Computed values

At the r2SCAN level, orthorhombic bismuth fluoride in Pnma, #62 shows a ρ$_{calc}$ of 8.33 g cm⁻³, a formation energy ΔE$_{cp}$ relative to the most competing phases of 21 meV atom⁻¹ and a cohesive energy (E$_{coh}$) of 3.82 eV/atom. In the lab, BiF3 (phase not stated) shows a density of 8.25 g/cm³ (293 K) and a cohesive energy of 3.47 eV per atom (heats of formation).